Relaxed structures from a DFT study of Li on C's site in C (Fd-3m)

They can include metastable forms and reference structures, such as a clean host or a free molecule. Learned potentials proposed many of the starting structures, and made any amorphous part.

A periodic cell (C215Li, net moment 3 μB), relaxed in HSE06:
216
Lattice="0 0 10.6793 0 -10.6793 0 10.6793 0 0" pbc="T T T"
C 4.145 -6.815 0.292
C 0.444 -10.237 0.444
C 4.006 -10.238 0.443
C 7.57 -10.24 0.443
C 2.228 -8.458 0.446
C 5.806 -8.476 0.44
C 9.344 -8.457 0.444
C 0.444 -6.673 0.446
C 7.568 -6.676 0.443
C 5.788 -4.898 0.446
C 9.345 -4.895 0.444
C 2.132 -4.802 0.351
C 0.431 -3.101 0.445
C 4.003 -3.114 0.446
C 7.567 -3.114 0.444
C 2.225 -1.335 0.444
C 5.788 -1.334 0.444
C 9.343 -1.333 0.444
C 6.684 -9.354 1.333
C 10.225 -9.356 1.335
C 3.115 -9.347 1.333
C 1.317 -7.581 1.341
C 4.908 -7.578 1.324
C 8.455 -7.566 1.334
C 6.677 -5.785 1.333
C 10.234 -5.786 1.334
C 1.329 -3.999 1.324
C 4.911 -3.987 1.341
C 8.456 -4.005 1.334
C 3.116 -2.225 1.334
C 6.686 -2.215 1.335
C 10.228 -2.219 1.333
C 1.335 -0.447 1.334
C 4.897 -0.446 1.334
C 8.456 -0.446 1.334
Li 3.179 -5.848 1.4
C 2.224 -10.238 2.225
C 5.787 -10.236 2.224
C 9.341 -10.24 2.225
C 0.422 -8.478 2.226
C 4.001 -8.457 2.22
C 7.566 -8.457 2.224
C 5.787 -6.671 2.22
C 9.343 -6.676 2.225
C 0.444 -4.897 2.222
C 7.568 -4.894 2.225
C 2.227 -3.114 2.222
C 5.808 -3.092 2.226
C 9.345 -3.114 2.224
C 0.444 -1.335 2.224
C 4.006 -1.333 2.225
C 7.57 -1.331 2.225
C 2.072 -6.816 2.364
C 4.147 -4.742 2.365
C 1.331 -9.354 3.118
C 4.894 -9.344 3.113
C 8.453 -9.347 3.115
C 3.105 -7.578 3.126
C 6.674 -7.564 3.113
C 10.226 -7.57 3.118
C 1.317 -5.793 3.129
C 4.908 -5.775 3.127
C 8.455 -5.785 3.115
C 3.123 -3.987 3.129
C 6.684 -4.001 3.118
C 10.236 -4.007 3.113
C 1.337 -2.226 3.113
C 4.9 -2.216 3.118
C 8.457 -2.224 3.115
C 3.115 -0.446 3.115
C 6.677 -0.444 3.115
C 10.234 -0.448 3.115
C 0.443 -10.24 4.007
C 4.005 -10.236 4.005
C 7.565 -10.235 4.005
C 2.221 -8.476 4.025
C 5.784 -8.454 4.002
C 9.34 -8.458 4.007
C 0.422 -6.678 4.027
C 4.001 -6.671 4.006
C 7.566 -6.675 4.005
C 2.228 -4.898 4.006
C 5.807 -4.891 4.025
C 9.344 -4.895 4.006
C 0.447 -3.117 4.003
C 4.008 -3.092 4.027
C 7.57 -3.113 4.007
C 2.225 -1.334 4.006
C 5.788 -1.331 4.007
C 9.346 -1.336 4.005
C 3.115 -9.354 4.903
C 6.675 -9.345 4.893
C 10.233 -9.347 4.895
C 1.331 -7.569 4.902
C 4.894 -7.564 4.893
C 8.453 -7.567 4.895
C 3.115 -5.785 4.896
C 6.685 -5.785 4.903
C 10.225 -5.786 4.904
C 1.336 -4.006 4.894
C 4.899 -4.001 4.902
C 8.457 -4.004 4.896
C 3.116 -2.215 4.905
C 6.677 -2.224 4.896
C 10.236 -2.226 4.894
C 1.334 -0.448 4.896
C 4.897 -0.444 4.895
C 8.455 -0.446 4.895
C 2.225 -10.24 5.788
C 5.786 -10.235 5.783
C 9.345 -10.236 5.785
C 0.443 -8.458 5.788
C 4.005 -8.457 5.785
C 7.565 -8.456 5.783
C 2.224 -6.676 5.786
C 5.787 -6.675 5.785
C 9.341 -6.676 5.789
C 0.444 -4.896 5.786
C 4.006 -4.894 5.786
C 7.57 -4.895 5.788
C 2.226 -3.114 5.786
C 5.789 -3.113 5.788
C 9.346 -3.115 5.784
C 0.445 -1.337 5.784
C 4.006 -1.331 5.789
C 7.566 -1.335 5.785
C 1.334 -9.347 6.676
C 4.897 -9.347 6.672
C 8.455 -9.346 6.674
C 3.115 -7.566 6.674
C 6.677 -7.567 6.672
C 10.234 -7.567 6.676
C 1.335 -5.786 6.675
C 4.897 -5.785 6.674
C 8.456 -5.785 6.674
C 3.116 -4.005 6.675
C 6.677 -4.004 6.676
C 10.235 -4.005 6.674
C 1.335 -2.225 6.674
C 4.897 -2.224 6.676
C 8.456 -2.225 6.674
C 3.116 -0.446 6.674
C 6.676 -0.446 6.674
C 10.235 -0.446 6.674
C 0.445 -10.236 7.565
C 4.006 -10.24 7.559
C 7.566 -10.236 7.563
C 2.225 -8.457 7.562
C 5.788 -8.458 7.559
C 9.346 -8.456 7.564
C 0.444 -6.676 7.563
C 4.006 -6.676 7.561
C 7.57 -6.676 7.559
C 2.225 -4.895 7.563
C 5.788 -4.895 7.562
C 9.343 -4.896 7.561
C 0.445 -3.115 7.562
C 4.006 -3.114 7.563
C 7.566 -3.115 7.565
C 2.226 -1.333 7.561
C 5.787 -1.336 7.564
C 9.345 -1.336 7.564
C 3.116 -9.356 8.443
C 4.9 -7.57 8.445
C 6.686 -5.786 8.443
C 10.228 -5.785 8.447
C 1.334 -4.004 8.45
C 3.115 -2.219 8.447
C 6.677 -9.347 8.452
C 10.236 -9.346 8.454
C 1.337 -7.565 8.454
C 8.457 -7.567 8.452
C 3.116 -5.786 8.453
C 4.895 -4.007 8.454
C 8.455 -4.005 8.453
C 6.676 -2.226 8.454
C 10.235 -2.226 8.454
C 1.335 -0.446 8.453
C 4.897 -0.448 8.452
C 8.456 -0.446 8.453
C 2.226 -10.237 9.342
C 5.788 -10.24 9.341
C 9.346 -10.236 9.343
C 0.447 -8.455 9.345
C 4.008 -8.478 9.32
C 7.57 -8.458 9.341
C 2.227 -6.673 9.342
C 5.808 -6.678 9.32
C 9.345 -6.676 9.342
C 0.431 -4.897 9.329
C 4.003 -4.897 9.342
C 7.567 -4.896 9.342
C 2.227 -3.101 9.329
C 5.785 -3.117 9.345
C 9.344 -3.115 9.343
C 0.445 -1.334 9.343
C 4.006 -1.335 9.342
C 7.566 -1.337 9.343
C 4.899 -9.354 10.229
C 1.336 -9.345 10.234
C 8.457 -9.347 10.232
C 3.123 -7.58 10.215
C 6.684 -7.569 10.229
C 10.236 -7.565 10.235
C 1.329 -5.776 10.227
C 4.911 -5.793 10.215
C 8.456 -5.786 10.233
C 3.106 -3.999 10.227
C 6.675 -4.006 10.234
C 10.232 -4.004 10.232
C 1.334 -2.222 10.232
C 4.895 -2.226 10.235
C 8.455 -2.225 10.233
C 3.116 -0.447 10.233
C 6.677 -0.448 10.232
C 10.235 -0.446 10.233

A periodic cell (C215Li, charge -1, net moment 2 μB), relaxed in HSE06:
216
Lattice="0 0 10.6793 0 -10.6793 0 10.6793 0 0" pbc="T T T"
C 4.004 -10.226 0.443
C 7.564 -10.233 0.444
C 9.344 -8.454 0.445
C 2.23 -8.449 0.447
C 0.447 -6.675 0.445
C 7.568 -6.673 0.447
C 2.225 -4.891 0.448
C 5.787 -4.889 0.447
C 9.346 -4.894 0.445
C 0.444 -3.116 0.445
C 4.006 -3.114 0.444
C 7.565 -3.113 0.444
C 5.782 -1.332 0.441
C 9.342 -1.335 0.444
C 0.43 -10.232 0.46
C 5.803 -8.454 0.466
C 4.001 -6.643 0.477
C 2.226 -1.348 0.457
C 3.115 -9.342 1.334
C 6.685 -9.341 1.345
C 10.227 -9.345 1.341
C 1.336 -7.564 1.336
C 4.898 -7.558 1.345
C 8.456 -7.563 1.336
C 6.676 -5.783 1.336
C 10.235 -5.785 1.335
C 1.334 -4.004 1.335
C 4.896 -4.002 1.336
C 8.455 -4.004 1.334
C 3.115 -2.231 1.339
C 6.674 -2.223 1.332
C 10.234 -2.225 1.334
C 1.333 -0.446 1.338
C 4.893 -0.441 1.331
C 8.453 -0.445 1.333
C 3.118 -5.767 1.352
C 2.225 -10.234 2.224
C 5.787 -10.234 2.224
C 9.342 -10.234 2.226
C 0.444 -8.454 2.226
C 4.006 -8.453 2.227
C 7.571 -8.455 2.23
C 2.225 -6.671 2.228
C 5.787 -6.672 2.23
C 9.346 -6.674 2.225
C 0.445 -4.895 2.224
C 4.005 -4.887 2.232
C 7.566 -4.894 2.225
C 2.225 -3.118 2.226
C 5.786 -3.114 2.222
C 9.345 -3.115 2.224
C 0.444 -1.336 2.225
C 4.006 -1.335 2.223
C 7.565 -1.335 2.222
C 1.335 -9.345 3.114
C 4.896 -9.345 3.114
C 8.457 -9.345 3.114
C 3.115 -7.564 3.116
C 6.677 -7.564 3.117
C 10.234 -7.564 3.115
C 1.334 -5.784 3.115
C 4.896 -5.783 3.118
C 8.455 -5.785 3.115
C 3.116 -4.005 3.114
C 6.676 -4.005 3.114
C 10.234 -4.005 3.114
C 1.334 -2.226 3.113
C 4.896 -2.227 3.111
C 8.455 -2.226 3.113
C 3.115 -0.446 3.112
C 6.677 -0.447 3.111
C 10.234 -0.446 3.113
C 0.444 -10.236 4.002
C 4.006 -10.237 4.001
C 7.57 -10.235 3.998
C 2.225 -8.456 4.004
C 5.787 -8.456 4.004
C 9.342 -8.456 4.002
C 0.444 -6.674 4.003
C 4.006 -6.675 4.005
C 7.565 -6.675 4.006
C 2.225 -4.893 4.002
C 5.786 -4.897 4.006
C 9.345 -4.896 4.004
C 0.445 -3.116 4.004
C 4.005 -3.123 3.996
C 7.566 -3.116 4.003
C 2.225 -1.339 4
C 5.787 -1.338 3.998
C 9.346 -1.336 4.003
C 3.115 -9.348 4.894
C 6.685 -9.349 4.883
C 10.227 -9.345 4.887
C 1.333 -7.565 4.891
C 4.893 -7.569 4.897
C 8.453 -7.565 4.895
C 3.115 -5.78 4.889
C 6.674 -5.787 4.896
C 10.234 -5.786 4.895
C 1.334 -4.006 4.893
C 4.896 -4.009 4.892
C 8.455 -4.006 4.894
C 3.118 -2.243 4.876
C 6.676 -2.227 4.892
C 10.235 -2.226 4.893
C 4.898 -0.453 4.883
C 1.336 -0.446 4.892
C 8.456 -0.447 4.892
C 2.23 -10.241 5.78
C 5.803 -10.235 5.762
C 9.344 -10.236 5.783
C 0.43 -8.458 5.768
C 4.004 -8.463 5.785
C 7.564 -8.457 5.784
C 2.226 -6.663 5.771
C 5.782 -6.679 5.787
C 9.342 -6.675 5.784
C 0.444 -4.895 5.783
C 4.006 -4.896 5.784
C 7.565 -4.898 5.784
C 2.225 -3.12 5.78
C 5.787 -3.121 5.781
C 9.346 -3.116 5.783
C 4.001 -1.368 5.751
C 0.447 -1.336 5.783
C 7.568 -1.338 5.781
C 3.134 -0.479 6.64
C 4.9 -9.37 6.658
C 1.329 -9.34 6.666
C 8.454 -9.346 6.674
C 3.108 -7.563 6.672
C 6.668 -7.57 6.679
C 10.23 -7.564 6.673
C 1.333 -5.782 6.673
C 4.893 -5.788 6.678
C 8.453 -5.786 6.674
C 3.115 -4.007 6.673
C 6.677 -4.008 6.673
C 10.234 -4.006 6.673
C 1.336 -2.227 6.673
C 4.898 -2.236 6.666
C 8.456 -2.227 6.672
C 6.68 -0.45 6.669
C 10.236 -0.445 6.674
C 4.102 -10.379 7.42
C 2.11 -8.351 7.459
C 0.446 -10.234 7.565
C 7.563 -10.236 7.563
C 5.773 -8.462 7.571
C 9.343 -8.455 7.564
C 0.43 -6.66 7.567
C 4.004 -6.677 7.572
C 7.564 -6.675 7.565
C 2.225 -4.895 7.565
C 5.787 -4.895 7.565
C 9.342 -4.893 7.564
C 0.444 -3.117 7.562
C 4.006 -3.118 7.561
C 7.57 -3.121 7.563
C 5.803 -1.357 7.563
C 2.23 -1.339 7.558
C 9.344 -1.337 7.563
C 1.329 -7.557 8.449
C 6.685 -2.236 8.45
C 4.9 -0.461 8.428
Li 3.261 -9.345 8.454
C 6.668 -9.345 8.454
C 10.236 -9.345 8.454
C 8.454 -7.565 8.455
C 4.9 -7.549 8.48
C 3.115 -5.785 8.457
C 6.685 -5.775 8.458
C 10.227 -5.778 8.454
C 1.335 -4.005 8.454
C 4.896 -4.005 8.454
C 8.457 -4.005 8.454
C 3.115 -2.226 8.451
C 10.227 -2.233 8.453
C 1.329 -0.454 8.458
C 8.454 -0.445 8.453
C 5.773 -10.228 9.337
C 9.343 -10.235 9.343
C 0.446 -8.456 9.343
C 7.563 -8.454 9.345
C 2.23 -6.672 9.349
C 5.803 -6.653 9.344
C 9.344 -6.674 9.345
C 0.444 -4.893 9.345
C 4.006 -4.892 9.346
C 7.571 -4.89 9.344
C 2.225 -3.116 9.343
C 5.787 -3.116 9.343
C 9.342 -3.117 9.343
C 0.43 -1.351 9.34
C 4.004 -1.334 9.335
C 7.564 -1.335 9.342
C 2.11 -10.339 9.447
C 4.102 -8.311 9.487
C 1.329 -9.35 10.241
C 4.9 -9.319 10.249
C 8.454 -9.344 10.233
C 6.68 -7.56 10.238
C 10.236 -7.566 10.233
C 1.336 -5.784 10.234
C 4.898 -5.775 10.241
C 8.456 -5.783 10.235
C 3.115 -4.003 10.234
C 6.677 -4.002 10.235
C 10.234 -4.005 10.234
C 1.333 -2.229 10.234
C 4.893 -2.222 10.23
C 8.453 -2.224 10.233
C 3.108 -0.447 10.236
C 6.668 -0.44 10.229
C 10.23 -0.446 10.234
C 3.135 -7.532 10.267

A periodic cell (C215Li, charge -2, net moment 1 μB), relaxed in HSE06:
216
Lattice="0 0 10.6793 0 -10.6793 0 10.6793 0 0" pbc="T T T"
C 3.995 -10.226 0.432
C 7.562 -10.233 0.443
C 2.227 -8.457 0.438
C 9.342 -8.456 0.447
C 0.447 -6.677 0.443
C 7.567 -6.673 0.445
C 2.225 -4.893 0.447
C 5.786 -4.89 0.445
C 9.345 -4.896 0.445
C 0.443 -3.118 0.445
C 4.003 -3.113 0.443
C 7.562 -3.113 0.443
C 5.779 -1.33 0.438
C 9.339 -1.337 0.445
C 0.419 -10.229 0.468
C 5.8 -8.457 0.459
C 3.999 -6.649 0.468
C 2.226 -1.351 0.459
C 3.112 -9.343 1.328
C 6.683 -9.34 1.342
C 10.22 -9.349 1.348
C 1.338 -7.568 1.332
C 4.897 -7.559 1.339
C 8.455 -7.564 1.335
C 3.118 -5.771 1.348
C 6.675 -5.783 1.334
C 10.236 -5.787 1.334
C 1.333 -4.006 1.335
C 4.895 -4.001 1.334
C 8.454 -4.005 1.334
C 3.11 -2.234 1.342
C 6.671 -2.222 1.33
C 10.232 -2.226 1.334
C 1.329 -0.448 1.339
C 4.888 -0.439 1.326
C 8.45 -0.446 1.334
C 2.223 -10.235 2.223
C 5.784 -10.233 2.221
C 9.337 -10.234 2.23
C 0.443 -8.456 2.226
C 4.005 -8.454 2.223
C 7.569 -8.455 2.229
C 2.225 -6.673 2.226
C 5.786 -6.673 2.226
C 9.346 -6.676 2.224
C 0.445 -4.897 2.224
C 4.004 -4.888 2.23
C 7.565 -4.895 2.224
C 2.225 -3.121 2.229
C 5.784 -3.113 2.221
C 9.344 -3.116 2.224
C 0.443 -1.337 2.226
C 4.003 -1.335 2.221
C 7.562 -1.335 2.221
C 1.335 -9.346 3.114
C 4.894 -9.344 3.111
C 8.456 -9.346 3.115
C 3.115 -7.565 3.114
C 6.676 -7.564 3.115
C 10.235 -7.565 3.115
C 1.335 -5.786 3.115
C 4.896 -5.784 3.115
C 8.455 -5.785 3.114
C 3.115 -4.007 3.115
C 6.675 -4.005 3.113
C 10.234 -4.006 3.114
C 1.333 -2.227 3.115
C 4.895 -2.226 3.11
C 8.454 -2.226 3.113
C 3.114 -0.445 3.111
C 6.675 -0.446 3.11
C 10.232 -0.447 3.115
C 0.445 -10.237 4.003
C 4.006 -10.236 4.001
C 7.571 -10.234 3.996
C 2.226 -8.457 4.004
C 5.788 -8.456 4.001
C 9.343 -8.456 4.002
C 0.446 -6.676 4.004
C 4.006 -6.675 4.003
C 7.565 -6.676 4.005
C 2.226 -4.894 4.002
C 5.786 -4.896 4.004
C 9.345 -4.896 4.004
C 0.445 -3.116 4.005
C 4.004 -3.122 3.996
C 7.565 -3.116 4.003
C 2.225 -1.339 4.001
C 5.786 -1.337 3.998
C 9.345 -1.337 4.004
C 3.116 -9.347 4.895
C 6.689 -9.349 4.879
C 10.23 -9.346 4.889
C 1.336 -7.566 4.893
C 4.894 -7.568 4.895
C 8.456 -7.565 4.894
C 3.115 -5.781 4.889
C 6.675 -5.787 4.895
C 10.236 -5.787 4.895
C 1.335 -4.007 4.894
C 4.896 -4.007 4.892
C 8.455 -4.006 4.894
C 3.118 -2.24 4.879
C 6.675 -2.226 4.891
C 10.236 -2.226 4.895
C 1.338 -0.445 4.895
C 4.899 -0.45 4.884
C 8.456 -0.447 4.892
C 2.232 -10.239 5.785
C 5.809 -10.229 5.757
C 9.344 -10.237 5.783
C 0.435 -8.461 5.774
C 4.009 -8.462 5.785
C 7.566 -8.456 5.782
C 2.231 -6.666 5.774
C 5.784 -6.677 5.785
C 9.345 -6.676 5.784
C 0.446 -4.896 5.784
C 4.006 -4.895 5.783
C 7.565 -4.897 5.784
C 2.225 -3.117 5.782
C 5.786 -3.118 5.781
C 9.346 -3.116 5.784
C 3.999 -1.36 5.757
C 0.447 -1.335 5.785
C 7.567 -1.337 5.781
C 4.911 -9.37 6.651
C 1.336 -9.343 6.675
C 8.455 -9.346 6.673
C 3.112 -7.566 6.675
C 6.672 -7.568 6.676
C 10.233 -7.566 6.674
C 1.336 -5.785 6.674
C 4.894 -5.787 6.676
C 8.456 -5.786 6.673
C 3.115 -4.006 6.673
C 6.676 -4.006 6.672
C 10.235 -4.007 6.673
C 1.338 -2.223 6.676
C 4.897 -2.231 6.668
C 8.455 -2.227 6.672
C 3.14 -0.462 6.651
C 6.68 -0.448 6.668
C 10.236 -0.445 6.676
C 4.107 -10.338 7.422
C 2.133 -8.363 7.471
C 0.446 -10.239 7.57
C 7.563 -10.235 7.562
C 5.779 -8.457 7.565
C 9.345 -8.457 7.565
C 0.435 -6.666 7.569
C 4.009 -6.677 7.57
C 7.566 -6.673 7.564
C 2.226 -4.896 7.565
C 5.788 -4.893 7.564
C 9.343 -4.894 7.565
C 0.443 -3.117 7.564
C 4.005 -3.114 7.562
C 7.569 -3.121 7.563
C 5.8 -1.351 7.565
C 2.227 -1.33 7.565
C 9.342 -1.339 7.564
C 6.683 -2.234 8.448
C 4.896 -0.447 8.422
Li 3.204 -9.434 8.542
C 6.669 -9.343 8.451
C 10.236 -9.347 8.455
C 1.336 -7.566 8.451
C 8.455 -7.565 8.454
C 4.911 -7.543 8.478
C 3.116 -5.787 8.455
C 6.689 -5.771 8.457
C 10.23 -5.781 8.454
C 1.335 -4.006 8.454
C 4.894 -4.003 8.453
C 8.456 -4.007 8.454
C 3.112 -2.22 8.451
C 10.22 -2.24 8.457
C 1.313 -0.462 8.478
C 8.452 -0.445 8.453
C 5.773 -10.226 9.334
C 9.341 -10.236 9.344
C 0.446 -8.462 9.347
C 7.563 -8.454 9.343
C 2.232 -6.677 9.347
C 9.344 -6.675 9.345
C 5.809 -6.649 9.337
C 0.445 -4.895 9.345
C 4.006 -4.893 9.344
C 7.571 -4.888 9.342
C 2.223 -3.114 9.343
C 5.784 -3.113 9.341
C 9.337 -3.122 9.342
C 0.419 -1.36 9.337
C 3.995 -1.324 9.334
C 7.562 -1.335 9.341
C 2.084 -10.338 9.446
C 4.107 -8.314 9.446
C 1.313 -9.37 10.249
C 4.896 -9.314 10.234
C 8.452 -9.344 10.233
C 6.68 -7.559 10.235
C 10.236 -7.568 10.232
C 3.14 -7.543 10.249
C 1.338 -5.787 10.232
C 4.899 -5.776 10.237
C 8.456 -5.784 10.235
C 3.114 -4.003 10.233
C 6.675 -4.001 10.233
C 10.232 -4.007 10.235
C 1.329 -2.231 10.235
C 4.888 -2.217 10.226
C 8.45 -2.226 10.233
C 3.083 -0.447 10.234
C 6.666 -0.439 10.226
C 10.225 -0.45 10.237

A periodic cell (C215Li, charge -3), relaxed in HSE06:
216
Lattice="0 0 10.6793 0 -10.6793 0 10.6793 0 0" pbc="T T T"
C 4.113 -6.782 0.337
C 2.118 -4.787 0.337
C 0.444 -10.235 0.444
C 4.005 -10.234 0.444
C 7.57 -10.24 0.445
C 9.345 -8.456 0.444
C 2.23 -8.446 0.449
C 0.454 -6.67 0.449
C 7.565 -6.675 0.444
C 5.776 -4.899 0.449
C 9.345 -4.895 0.444
C 4.001 -3.124 0.449
C 7.565 -3.114 0.444
C 2.225 -1.336 0.444
C 5.786 -1.335 0.444
C 9.339 -1.33 0.445
C 5.805 -8.474 0.451
C 0.426 -3.095 0.451
C 6.687 -9.356 1.33
C 10.223 -9.356 1.338
C 3.115 -9.339 1.334
C 4.902 -7.571 1.306
C 8.455 -7.564 1.334
Li 3.115 -5.785 1.334
C 6.669 -5.785 1.334
C 10.241 -5.785 1.334
C 1.329 -3.998 1.306
C 8.455 -4.005 1.334
C 3.115 -2.231 1.334
C 6.687 -2.213 1.338
C 10.223 -2.213 1.33
C 1.336 -0.445 1.334
C 4.895 -0.445 1.334
C 8.455 -0.445 1.334
C 1.329 -7.571 1.361
C 4.902 -3.998 1.361
C 2.225 -10.234 2.224
C 5.786 -10.235 2.223
C 9.339 -10.24 2.222
C 0.426 -8.474 2.216
C 7.565 -8.456 2.223
C 4.001 -8.446 2.219
C 5.776 -6.67 2.219
C 9.345 -6.675 2.224
C 0.454 -4.899 2.219
C 7.565 -4.895 2.224
C 2.23 -3.124 2.219
C 5.805 -3.095 2.216
C 9.345 -3.114 2.223
C 0.444 -1.335 2.223
C 4.005 -1.336 2.224
C 7.57 -1.33 2.222
C 2.118 -6.782 2.331
C 4.113 -4.787 2.331
C 1.333 -9.349 3.116
C 4.89 -9.34 3.109
C 8.454 -9.345 3.114
C 3.088 -7.571 3.12
C 6.67 -7.56 3.109
C 10.23 -7.567 3.116
C 1.329 -5.812 3.12
C 4.902 -5.757 3.12
C 8.455 -5.785 3.113
C 3.143 -3.998 3.12
C 6.68 -4.002 3.116
C 10.24 -4.01 3.109
C 1.34 -2.23 3.109
C 4.898 -2.22 3.116
C 8.456 -2.225 3.114
C 3.115 -0.445 3.113
C 6.676 -0.444 3.114
C 10.234 -0.447 3.114
C 0.445 -10.237 4.004
C 4.005 -10.235 4.005
C 7.564 -10.233 4.003
C 2.233 -8.474 4.023
C 5.782 -8.451 4
C 9.343 -8.455 4.004
C 0.426 -6.667 4.023
C 4.001 -6.67 3.995
C 7.565 -6.674 4.005
C 2.23 -4.899 3.995
C 5.805 -4.902 4.023
C 9.345 -4.895 4.005
C 0.449 -3.118 4
C 3.998 -3.095 4.023
C 7.567 -3.114 4.004
C 2.226 -1.335 4.005
C 5.786 -1.333 4.004
C 9.346 -1.336 4.003
C 3.111 -9.356 4.905
C 6.673 -9.343 4.892
C 10.235 -9.345 4.894
C 1.333 -7.567 4.898
C 4.89 -7.56 4.889
C 8.454 -7.565 4.894
C 3.115 -5.785 4.888
C 6.687 -5.781 4.905
C 10.223 -5.789 4.905
C 1.34 -4.01 4.889
C 4.898 -4.002 4.898
C 8.456 -4.004 4.894
C 3.119 -2.213 4.905
C 6.675 -2.225 4.894
C 10.237 -2.227 4.892
C 1.335 -0.447 4.894
C 4.896 -0.444 4.894
C 8.455 -0.445 4.893
C 2.227 -10.24 5.789
C 5.785 -10.233 5.782
C 9.345 -10.234 5.784
C 0.445 -8.455 5.786
C 4.005 -8.456 5.784
C 7.564 -8.454 5.782
C 2.225 -6.675 5.783
C 5.786 -6.674 5.784
C 9.339 -6.673 5.789
C 0.444 -4.895 5.784
C 4.005 -4.895 5.783
C 7.57 -4.896 5.789
C 2.226 -3.114 5.784
C 5.786 -3.114 5.786
C 9.346 -3.115 5.782
C 0.446 -1.336 5.782
C 4.004 -1.33 5.789
C 7.565 -1.335 5.784
C 1.335 -9.345 6.675
C 4.896 -9.345 6.672
C 8.455 -9.344 6.674
C 3.115 -7.564 6.674
C 6.676 -7.565 6.672
C 10.234 -7.565 6.675
C 1.336 -5.785 6.674
C 4.895 -5.785 6.674
C 8.455 -5.785 6.674
C 3.115 -4.005 6.674
C 6.676 -4.004 6.675
C 10.234 -4.004 6.672
C 1.335 -2.225 6.672
C 4.896 -2.225 6.675
C 8.455 -2.225 6.674
C 3.115 -0.445 6.674
C 6.675 -0.445 6.674
C 10.235 -0.445 6.674
C 0.446 -10.233 7.565
C 4.004 -10.24 7.558
C 7.565 -10.234 7.564
C 2.226 -8.456 7.563
C 5.786 -8.455 7.561
C 9.346 -8.454 7.565
C 0.444 -6.674 7.563
C 4.005 -6.675 7.564
C 7.57 -6.673 7.558
C 2.225 -4.895 7.564
C 5.786 -4.895 7.563
C 9.339 -4.896 7.558
C 0.445 -3.114 7.561
C 4.005 -3.114 7.563
C 7.564 -3.115 7.565
C 2.227 -1.33 7.558
C 5.785 -1.336 7.565
C 9.345 -1.335 7.564
C 3.119 -9.356 8.442
C 4.898 -7.567 8.449
C 6.687 -5.789 8.442
C 10.223 -5.781 8.442
C 1.333 -4.002 8.449
C 3.111 -2.213 8.442
C 6.675 -9.345 8.453
C 10.237 -9.343 8.455
C 1.34 -7.56 8.458
C 8.456 -7.565 8.453
C 3.115 -5.785 8.459
C 4.89 -4.01 8.458
C 8.454 -4.004 8.453
C 6.673 -2.227 8.455
C 10.235 -2.225 8.453
C 1.335 -0.444 8.453
C 4.896 -0.447 8.453
C 8.455 -0.445 8.454
C 2.226 -10.235 9.342
C 5.786 -10.237 9.343
C 9.346 -10.233 9.344
C 0.449 -8.451 9.347
C 3.998 -8.474 9.324
C 7.567 -8.455 9.343
C 5.805 -6.667 9.324
C 9.345 -6.674 9.342
C 0.426 -4.902 9.324
C 7.565 -4.895 9.342
C 2.233 -3.095 9.324
C 5.782 -3.118 9.347
C 9.343 -3.114 9.343
C 0.445 -1.333 9.343
C 4.005 -1.335 9.342
C 7.564 -1.336 9.344
C 2.23 -6.67 9.352
C 4.001 -4.899 9.352
C 1.34 -9.34 10.238
C 4.898 -9.349 10.231
C 8.456 -9.345 10.233
C 3.143 -7.571 10.227
C 6.68 -7.567 10.231
C 10.24 -7.56 10.238
C 1.329 -5.757 10.227
C 4.902 -5.812 10.227
C 8.455 -5.785 10.234
C 3.088 -3.998 10.227
C 6.67 -4.01 10.238
C 10.23 -4.002 10.231
C 1.333 -2.22 10.231
C 4.89 -2.23 10.238
C 8.454 -2.225 10.233
C 3.115 -0.445 10.234
C 6.676 -0.447 10.233
C 10.234 -0.444 10.233
